Calculated properties

[r2SCAN on r2SCAN+rVV10 geometries] hydroxylated monoclinic HfO2(-111) slab carrying 2.3 terminal OH groups, 2.3 bridging OH groups and 2.3 H2O molecules per square nanometer of surface, surface Hf atom (bonded to 6 O, and to O of the adsorbate; 1.9 Å below the adsorbate-free surface's top heavy atom) beside reacted HCOOH (split into CHO2 (on Hf) and H (on O)), at a coverage of 0.76/nm² (remark: other products may be lower): Bader charge of Hf (ground state) = 2.67 e, Bader charge of Hf (with the core hole, counting its charge) = 2.83 e